With DD-PBE0 on HSE06 geometries, we obtain for the Vac_O–Al_Sn complex in rutile SnO2 [P42/mnm, #136] (charge +2, spin 1/2, about Cs symmetry, nucleus: Sn with 6 O at 2.02 to 2.26 Å, 2.26 Å from the atom with the most spin) (remark: the isotropic part lacks core polarization) an isotropic component of the tin-119 hyperfine tensor of 75.1 MHz and an anisotropic part (A∥ − a)/2 of the ¹¹⁹Sn hyperfine interaction of 4.30 MHz.